orthorhombic Cu₃Se₂Te₂V [Cmm2, no. 35], neutral vanadium-on-Te antisite, 32-atom supercell
functional: DFT (r2SCAN)
mean outward displacement of first-shell atoms from the defect site: 0.004 Å
largest displacement magnitude among host-lattice atoms: 0.117 Å

MoCoP [Pnma], neutral P vacancy, 24-atom cell
functional: DFT (r2SCAN)
mean outward displacement of first-shell atoms from the defect site: -0.077 Å
largest displacement magnitude among host-lattice atoms: 0.321 Å

SnPt2S4Se2 [P3m1], neutral Se-on-Sn antisite, 36-atom cell
functional: HSE06+D3
mean outward displacement of first-shell atoms from the defect site: -0.023 Å
largest displacement magnitude among host-lattice atoms: 0.063 Å

Zr4AuIn3 [P4/mmm], neutral Au-on-In antisite (site 1 of 2), 32-atom cell
functional: DFT (r2SCAN)
mean outward displacement of first-shell atoms from the defect site: -0.030 Å
largest displacement magnitude among host-lattice atoms: 0.051 Å

orthorhombic AgAuCu₂ [Pmmm, no. 47], neutral Ag-on-Cu antisite (Ag_Cu), 32-atom supercell
functional: DFT (r2SCAN)
mean outward displacement of first-shell atoms from the defect site: 0.052 Å
largest displacement magnitude among host-lattice atoms: 0.154 Å

Hf4S3Se4Te [Pm], neutral S vacancy (site 2 of 3), 24-atom cell
functional: r2SCAN+D3(BJ)
mean outward displacement of first-shell atoms from the defect site: 0.084 Å
largest displacement magnitude among host-lattice atoms: 0.113 Å

rhombohedral BeCdMg₂S₄ [R3m, no. 160], neutral Mg-on-Be antisite (Mg_Be) (site 1 of 2), 64-atom supercell
functional: hybrid DFT (HSE06)
mean outward displacement of first-shell atoms from the defect site: 0.200 Å
largest displacement magnitude among host-lattice atoms: 0.205 Å

tetragonal AuPdZr₂ [P4/mmm, no. 123], neutral vacancy on the Au sublattice (V_Au), 32-atom supercell
functional: DFT (r2SCAN)
mean outward displacement of first-shell atoms from the defect site: -0.018 Å
largest displacement magnitude among host-lattice atoms: 0.114 Å

trigonal S₃Se₃Sn₂Ta [P3m1, no. 156], neutral S-on-Se antisite (S_Se) (site 1 of 3), 36-atom supercell
functional: r2SCAN+D3(BJ)
mean outward displacement of first-shell atoms from the defect site: -0.018 Å
largest displacement magnitude among host-lattice atoms: 0.023 Å

orthorhombic BiGd₃O₇ [Cmcm, no. 63], neutral vacancy on the O sublattice (V_O) (site 1 of 4), 44-atom supercell
functional: DFT (PBEsol)
mean outward displacement of first-shell atoms from the defect site: 0.196 Å
largest displacement magnitude among host-lattice atoms: 0.609 Å

tetragonal Mg₄RbSb₃ [P4/mmm, no. 123], neutral vacancy on the Sb sublattice (V_Sb) (4-fold site), 32-atom supercell
functional: DFT (r2SCAN)
mean outward displacement of first-shell atoms from the defect site: -0.121 Å
largest displacement magnitude among host-lattice atoms: 0.128 Å

Ca2Au3Zn6 [P31m], neutral Ca vacancy, 33-atom cell
functional: DFT (r2SCAN)
mean outward displacement of first-shell atoms from the defect site: -0.023 Å
largest displacement magnitude among host-lattice atoms: 0.138 Å

La2Ta2O5Se2 [I4/mmm], neutral Ta vacancy, 33-atom cell
functional: DFT (r2SCAN)
mean outward displacement of first-shell atoms from the defect site: 0.220 Å
largest displacement magnitude among host-lattice atoms: 0.317 Å

rhombohedral AlCTi₂ [R3̄m, no. 166], neutral vacancy on the Al sublattice (V_Al), 28-atom supercell
functional: DFT (r2SCAN)
mean outward displacement of first-shell atoms from the defect site: 0.026 Å
largest displacement magnitude among host-lattice atoms: 0.046 Å

orthorhombic SbSc₄Te₃ [Cmmm, no. 65], neutral vacancy on the Sc sublattice (V_Sc) (next to 1 Sb and 5 Te), 32-atom supercell
functional: DFT (r2SCAN)
mean outward displacement of first-shell atoms from the defect site: -0.026 Å
largest displacement magnitude among host-lattice atoms: 0.055 Å

Cr2Si2O7 [C2/m], neutral Si vacancy, 33-atom cell
functional: DFT (r2SCAN)
remark: not the ground state
mean outward displacement of first-shell atoms from the defect site: 0.127 Å
largest displacement magnitude among host-lattice atoms: 0.332 Å

tetragonal ordered LaGa₀.₈Al₀.₂ [P4/mmm, no. 123], neutral vacancy on the Ga sublattice (V_Ga) (site 1 of 2), 40-atom supercell
functional: DFT (r2SCAN)
mean outward displacement of first-shell atoms from the defect site: -0.035 Å
largest displacement magnitude among host-lattice atoms: 0.068 Å

tetragonal Sb₂Sc₃Zr [P4̄m2, no. 115], neutral Sb-on-Sc antisite (Sb_Sc) (5-fold site), 24-atom supercell
functional: DFT (r2SCAN)
mean outward displacement of first-shell atoms from the defect site: 0.094 Å
largest displacement magnitude among host-lattice atoms: 0.108 Å

PtNiCu2 [P4/mmm], neutral Pt vacancy, 32-atom cell
functional: DFT (r2SCAN)
mean outward displacement of first-shell atoms from the defect site: -0.046 Å
largest displacement magnitude among host-lattice atoms: 0.051 Å

tetragonal AlMn₂Pd₉ [P4/mmm, no. 123], neutral vacancy on the Pd sublattice (V_Pd) (site 3 of 4), 48-atom supercell
functional: DFT (PBEsol)
mean outward displacement of first-shell atoms from the defect site: -0.044 Å
largest displacement magnitude among host-lattice atoms: 0.062 Å

rutile hafnium oxide, neutral vacancy on the O sublattice (V_O), 24-atom supercell
functional: DFT (r2SCAN)
mean outward displacement of first-shell atoms from the defect site: -0.018 Å
largest displacement magnitude among host-lattice atoms: 0.050 Å

hexagonal CuGe [P6₃/mmc, no. 194], neutral Cu-on-Ge antisite (Cu_Ge), 32-atom supercell
functional: DFT (r2SCAN)
mean outward displacement of first-shell atoms from the defect site: 0.018 Å
largest displacement magnitude among host-lattice atoms: 0.060 Å

rhombohedral Ag₂AlSc₄Zn [R3̄m, no. 166], neutral Ag-on-Sc antisite (Ag_Sc) (14-fold site), 32-atom supercell
functional: DFT (r2SCAN)
mean outward displacement of first-shell atoms from the defect site: -0.030 Å
largest displacement magnitude among host-lattice atoms: 0.324 Å

orthorhombic Co₅Mn₆Ni [Immm, no. 71], neutral vacancy on the Mn sublattice (V_Mn) (next to 7 Co and 1 Ni), 24-atom supercell
functional: DFT (r2SCAN)
mean outward displacement of first-shell atoms from the defect site: -0.140 Å
largest displacement magnitude among host-lattice atoms: 0.179 Å

rhombohedral C₄Ti₇V [R3m, no. 160], neutral vacancy on the Ti sublattice (v_Ti) (site 1 of 3), 24-atom supercell
functional: DFT (r2SCAN)
mean outward displacement of first-shell atoms from the defect site: 0.062 Å
largest displacement magnitude among host-lattice atoms: 0.097 Å

Rb2Zn2OS2 [C2/m], neutral S vacancy, 28-atom cell
functional: DFT (r2SCAN)
mean outward displacement of first-shell atoms from the defect site: -0.218 Å
largest displacement magnitude among host-lattice atoms: 0.323 Å

Nb3CN2 [Immm], neutral C-on-N antisite, 30-atom cell
functional: DFT (r2SCAN)
mean outward displacement of first-shell atoms from the defect site: -0.077 Å
largest displacement magnitude among host-lattice atoms: 0.106 Å

tetragonal B₂Cr₅Ge [I4/mcm, no. 140], neutral Ge-on-B antisite (Ge_B), 32-atom supercell
functional: DFT (r2SCAN)
mean outward displacement of first-shell atoms from the defect site: 0.164 Å
largest displacement magnitude among host-lattice atoms: 0.296 Å

tetragonal AlIr₄La₂Sn₃ [P4̄m2, no. 115], neutral vacancy on the La sublattice (V_La), 30-atom supercell
functional: DFT (r2SCAN)
mean outward displacement of first-shell atoms from the defect site: -0.018 Å
largest displacement magnitude among host-lattice atoms: 0.148 Å

Sr2LaMn2O7 [I4/mmm], neutral O vacancy (site 2 of 3), 48-atom cell
functional: DFT (r2SCAN)
mean outward displacement of first-shell atoms from the defect site: 0.084 Å
largest displacement magnitude among host-lattice atoms: 0.247 Å

tetragonal CrRu₂Zn [P4/mmm, no. 123], neutral vacancy on the Zn sublattice (V_Zn), 32-atom supercell
functional: DFT (r2SCAN)
mean outward displacement of first-shell atoms from the defect site: -0.051 Å
largest displacement magnitude among host-lattice atoms: 0.075 Å

tetragonal AuNb₂Ta₃ [P4/mmm, no. 123], neutral vacancy on the Ta sublattice (V_Ta) (next to 4 Au, 4 Nb and 6 Ta), 24-atom supercell
functional: DFT (r2SCAN)
mean outward displacement of first-shell atoms from the defect site: -0.054 Å
largest displacement magnitude among host-lattice atoms: 0.175 Å